Simulation summary

According to r²SCAN, Rb$_3$Cs$_3$Cd$_6$AsP$_5$ [P31m] has an enthalpy of formation of -0.46 eV/atom.

At the r²SCAN level, Zn$_3$Hg$_4$STe$_6$ [R3m] shows an enthalpy of formation of -0.32 eV/atom.

At the HSE06 level, TaIr$_2$Al$_5$ [I4/mmm] shows an enthalpy of formation of -0.74 eV/atom.

According to MACE-MPA-0 (machine-learned potential), Ag$_5$Pd$_5$Sn$_2$ [Pmmm] (Pmmm order with 33% unlike pairs) has an enthalpy of formation of -0.20 eV/atom.

According to LDA, TiSnPtS$_6$ [P3m1] (remark: doubtful: it includes the strain energy of another functional's geometry) has an enthalpy of formation of -0.81 eV/atom.

According to HSE06, Ni$_2$Cu$_4$Al$_9$ [P$\bar{3}$m1] (remark: doubtful: it includes the strain energy of another functional's geometry) has an enthalpy of formation of -0.37 eV/atom.

According to PBEsol, delafossite AgScO$_2$ [R$\bar{3}$m] has an enthalpy of formation of -2.35 eV/atom.

According to AM05, Fe5MnSi2 [P-4m2] has an enthalpy of formation of -0.38 eV/atom.

At the HSE06 level, Cd3Hg3Se5Te [C2/m] (remark: doubtful: it includes the strain energy of another functional's geometry) shows an enthalpy of formation of -0.31 eV/atom.

According to SevenNet-l3i5 (machine-learned potential), pentlandite-type Co$_9$Se$_8$ has an enthalpy of formation of -0.31 eV/atom. Experimentally, Co9Se8 (Fm-3m) has a formation enthalpy of -617.6 kJ/mol (298.15 K, direct synthesis calorimetry).

According to TM, Sr$_2$CdPBi [P4/mmm] has an enthalpy of formation of -0.62 eV/atom.

According to TM, Ru$_4$GaGe$_3$ [R3] (remark: doubtful: it includes the strain energy of another functional's geometry) has an enthalpy of formation of -0.40 eV/atom.

According to MACE-MPA-0 (machine-learned potential), Ba8LaYO10 [P4] has an enthalpy of formation of -2.72 eV/atom.

According to LDA, CsNbCl$_3$ [P6$_3$/mmc] (remark: doubtful: it includes the strain energy of another functional's geometry) has an enthalpy of formation of -1.60 eV/atom.

At the r2SCAN-L level, ZrCu4Zn [F-43m] shows an enthalpy of formation of -0.15 eV/atom.

According to SevenNet-0 (machine-learned potential), Zr3CO [R-3] has an enthalpy of formation of -1.39 eV/atom.

At the WC level, Cu$_5$Al$_4$ [I4/mmm] (remark: doubtful: it includes the strain energy of another functional's geometry) shows an enthalpy of formation of -0.14 eV/atom.

At the SCAN+rVV10 level, Al$_4$MnCu [P4/mmm] (remark: doubtful: it includes the strain energy of another functional's geometry) shows an enthalpy of formation of -0.21 eV/atom.

According to r2SCAN+D3(BJ), Hf$_5$C$_4$O [R$\bar{3}$m] has an enthalpy of formation of -1.49 eV/atom.

At the LDA level, SrLi$_4$P$_2$ [Cmmm] shows an enthalpy of formation of -0.69 eV/atom.

At the optB88-vdW level, Ta$_2$CoIrSi$_2$ [P$\bar{4}$m2] (remark: doubtful: it includes the strain energy of another functional's geometry) shows an enthalpy of formation of -0.61 eV/atom.

At the PBEsol level, Sc$_3$RhRu$_2$Ge$_3$ [Amm2] shows an enthalpy of formation of -0.89 eV/atom.

According to r²SCAN, MgY$_2$HfO$_6$ [R3] has an enthalpy of formation of -3.72 eV/atom.

According to PBEsol, Lu$_2$Pt$_3$Pd$_3$ [Pmmm] has an enthalpy of formation of -0.96 eV/atom.

According to PBEsol, Sr$_2$GeF$_8$ [C2/m] has an enthalpy of formation of -3.30 eV/atom.

At the PBEsol level, Al3Ga4N4P3 [Imm2] shows an enthalpy of formation of -0.49 eV/atom.

At the PBEsol level, In$_2$CrO$_6$ [I$\bar{4}$2m] shows an enthalpy of formation of -1.64 eV/atom.

According to HSE06, CaGdSeS [P4mm] (remark: not the ground state) has an enthalpy of formation of -2.11 eV/atom.

According to PBEsol, Mn6ZnSnN2 [P4/mmm] has an enthalpy of formation of -0.31 eV/atom.

According to r2SCAN+rVV10, LiMgLa$_2$Ru$_2$Si$_4$ [C222] (remark: doubtful: it includes the strain energy of another functional's geometry) has an enthalpy of formation of -0.57 eV/atom.

According to PET-OMat-S (machine-learned potential), TiNbSb [I4/mmm] has an enthalpy of formation of -0.37 eV/atom.

At the RPA@r2SCAN level, CsRbTeSe [P3m1] shows an enthalpy of formation of -1.11 eV/atom.